Calculated properties

Formula; Symmetry; Theory; ΔHf [eV/atom]
CaNd3Sc4Te8; P6_3mc; DFT-r2SCAN; -1.51
K2LiAsO4; Pbca; DFT-r2SCAN; -1.90